Simulation summary

Compound  Space group  Theory  B0 [GPa]  observed
Ag2Zn2GeSiTe6  P1  r²SCAN  30  -
GaNbO₄  P2/c  r²SCAN  214  -
InSb₃S₆  P2₁/m  r2SCAN+rVV10  22  -
Ti₄AlSiN₂  Pmmn  r²SCAN  181  -
CdAu₂SnS₄  C2/m  r²SCAN  62  -
alpha-WO₃  P4/nmm  r2SCAN+rVV10  176  WO3 (P21/c): bulk modulus = 27 GPa
LaIrB  P2₁/c  r²SCAN  117  -
D022 TaAl3  I4/mmm  r²SCAN  143  -
KTaSb₂O₆  Pa3̄  r²SCAN  80  -
Mg₄SbBr₅  I4₁/amd  r2SCAN+rVV10  34  -
Tl₃MnO₄  P6₃  r2SCAN+U  11  -
Ag₃Cd₃Ga₁₁Te₂₀  R3  r2SCAN+rVV10  29  -
Y₃Zr₉Pt₉Au₃Sb₁₆  R3  r²SCAN  118  -
Hf₃Si₂N₃  I4/mmm  GGA-PBEsol  215  -
YZr6NbN8  Fm-3m  GGA-PBEsol  265  -
Ti₃O₅  Cc  r2SCAN+U  192  -